Calculated properties

compound	space group	system	method	result
potassium hexachlorostannate(1 0 2̄)	P2₁/c, no. 14	terminated by Cl over KCl	r²SCAN+rVV10	displacement of surface chlorine atoms away from the middle of the slab -0.11 Å
BiNbO4	C2/c	(111) surface, ending in O over O and BiO2	r²SCAN	displacement of surface oxygen atoms away from the middle of the slab 0.14 Å
Cu1 In1 S1 Te1(0 1 0)	Cc, no. 9	terminated by Cu over S	r²SCAN+rVV10	displacement of surface copper atoms away from the middle of the slab -0.78 Å
half-Heusler titanium nickel tin(1 1 0)	-	terminated by TiNiSn over TiNiSn	r²SCAN	displacement of surface titanium atoms away from the middle of the slab -0.15 Å; displacement of surface nickel atoms away from the middle of the slab -0.16 Å; displacement of surface tin atoms away from the middle of the slab 0.18 Å